Q: What does HSE06+D3(BJ) give for C6H2B2F2Se4 (space group #2)?
A: The calculated smallest valence-to-conduction band gap at the same k-point is 3.951 eV.

Q: What does GLLB-SC give for sulfuric anhydride (space group #14) ([001] axis strained uniaxially by -1%)?
A: The calculated smallest valence-to-conduction band gap at the same k-point is 8.929 eV.

Task: estimate the GW (G0W0@r2SCAN) result for C10H6S2 (space group #2) (at 1 GPa).
Answer: calculated smallest valence-to-conduction band gap at the same k-point 4.298 eV

Task: estimate the evGW0@r2SCAN result for C16H48Ge4Tl2P2 (space group P-1).
Answer: calculated smallest valence-to-conduction band gap at the same k-point 5.558 eV

Q: What does mBJ give for Cd4Se3Te (space group #8) ((100) plane strained biaxially by +1.2%)?
A: The calculated smallest valence-to-conduction band gap at the same k-point is 1.632 eV.

Task: estimate the OFR2 result for SrO2 (space group I4/mmm) (+2% uniaxial strain along [100]).
Answer: calculated smallest valence-to-conduction band gap at the same k-point 2.771 eV

Task: estimate the PBEsol result for Cd3Mg2STe4 (space group Cm).
Answer: calculated smallest valence-to-conduction band gap at the same k-point 1.103 eV

Q: What does HSE06 give for BaSrCa4P2Bi2 (space group #107)?
A: The calculated smallest valence-to-conduction band gap at the same k-point is 1.599 eV.

Q: What does LDA give for Y2ScGaO6 (space group R-3)?
A: The calculated smallest valence-to-conduction band gap at the same k-point is 4.440 eV.

Task: estimate the r²SCAN result for Ca2CdO3 (space group #164).
Answer: calculated smallest valence-to-conduction band gap at the same k-point 3.210 eV

Q: What does mTASK give for PbMg2Se2Te (space group #71) ([001] axis strained uniaxially by +2.25%)?
A: The calculated smallest valence-to-conduction band gap at the same k-point is 2.199 eV.

Q: What does SCAN+rVV10 give for PbSn2Se2Te (space group #156)?
A: The calculated smallest valence-to-conduction band gap at the same k-point is 0.386 eV.

Task: estimate the r2SCANh result for In4Ga2P5As (space group #156) ([1-100] axis strained by +4.5%, remaining dimensions unchanged).
Answer: calculated smallest valence-to-conduction band gap at the same k-point 0.710 eV

Q: What does rVV10 give for CFN (space group Imm2) (at 1 GPa)?
A: The calculated smallest valence-to-conduction band gap at the same k-point is 5.527 eV.

Task: estimate the DD-PBE0 result for C10H6O6 (space group C2/c) (at 3 GPa).
Answer: calculated smallest valence-to-conduction band gap at the same k-point 4.354 eV

Q: What does vdW-DF2 give for GeCO4 (space group #82)?
A: The calculated smallest valence-to-conduction band gap at the same k-point is 4.306 eV.

Q: What does DD-RSH-CAM give for C20H12N4S4 (space group C2/c)?
A: The calculated smallest valence-to-conduction band gap at the same k-point is 2.497 eV.

Task: estimate the PBEsol0+SOC result for ScAsO3 (space group #160).
Answer: calculated smallest valence-to-conduction band gap at the same k-point 6.513 eV, G_H 34.99 GPa, Young's modulus (Voigt–Reuss–Hill average) 93.86 GPa, stiffness matrix element C11 199.5 GPa, stiffness matrix element C12 115.4 GPa and stiffness matrix element C13 59.89 GPa

Q: What does mBEEF give for In2Ga3As4Sb (space group #160) (keeping the In2Ga3P4Sb lattice) (remark: doubtful: the gap is so narrow that the bands may be crossed or inverted)?
A: The calculated smallest valence-to-conduction band gap at the same k-point is 0.021 eV.

Q: What does HSE06 give for Li2UF8 (space group #139)?
A: The calculated smallest valence-to-conduction band gap at the same k-point is 4.745 eV and the harmonic mean of the directional hole effective masses is 2.882 m_0.

Q: What does TPSSh give for La2GeBr2 (space group #164)?
A: The calculated smallest valence-to-conduction band gap at the same k-point is 0.831 eV.

Q: What does HSE06 give for CaCdOS (space group P63mc) (+1.5% uniaxial strain along [0001], other dimensions held)?
A: The calculated smallest valence-to-conduction band gap at the same k-point is 2.740 eV.

Task: estimate the r2SCAN0 result for SrGeS2O8 (space group #166).
Answer: calculated smallest valence-to-conduction band gap at the same k-point 6.412 eV

Q: What does HSE06+D3(BJ) give for Al2SSe2 (space group #164)?
A: The calculated smallest valence-to-conduction band gap at the same k-point is 2.123 eV.